According to DFT-PBEsol, TiMoZrC [P63mc] has a ΔH_f of -0.30 eV atom⁻¹.